Computed values

Calculations on BiTi2N [Pmmn] with DFT (r2SCAN) yield a total magnetic moment per atom of 0.00 μ_B/atom.
Calculations on WTi6Sc2N9 [P1] with DFT (r2SCAN) yield a total magnetic moment per atom of 0.00 μ_B/atom.
Calculations on LiBSe2 [I-42d] with r2SCAN+rVV10 yield a total magnetic moment per atom of 0.00 μ_B/atom.
Calculations on SnZnRhMn [I-4m2] with DFT (r2SCAN) (remark: the magnetic order is undecided) yield a total magnetic moment per atom of 1.02 μ_B/atom.